Calculated properties

r²SCAN gives the manganese scandium sulfide Mn₂ScS₄ [P4₁] a hole mass (in the ab plane) of 18 m_e and a hole mass (along c) of 4.3 m_e.
r2SCAN+rVV10 predicts that the sodium barium bismuth antimonide Na₂Ba₂BiSb [P6̄m2] has a hole mass (in the ab plane) of 0.45 m_e and a hole mass (along c) of 0.11 m_e.
r²SCAN predicts that t-hafnium(IV) oxide has a hole mass (in the ab plane) of 2.0 m_e and a hole mass (along c) of 1.7 m_e.
r²SCAN gives GeO₂ (germanium(IV) oxide) [Fddd] a hole mass (along b) of 3.2 m_e, a hole mass (along a) of 5.8 m_e and a hole mass (along c) of 14 m_e.
r²SCAN gives CuRhSiS₄ [Imma] a hole mass (along c) of 0.84 m_e, a hole mass (along a) of 1.1 m_e and a hole mass (along b) of 2.3 m_e.
r2SCAN+rVV10 predicts that KAuH₂Cl₈ [P1̄] has a hole mass (at 18° from a) of 2.9 m_e, a hole mass (along [1−1−1]) of 7.9 m_e and a hole mass (at 6° from [11−1]) of 9.7 m_e.
r²SCAN gives the rubidium plutonium oxide Rb₂PuO₃ [C2/m] a hole mass (along b) of 5.9 m_e and a hole mass (at 2° from a) of 8.3 m_e.
r²SCAN gives the rubidium calcium cerium oxide Rb₂CaCeO₄ [P2/m] a hole mass (at 8° from [10−1]) of 0.98 m_e, a hole mass (along b) of 4.8 m_e and a hole mass (along [101]) of 5.7 m_e.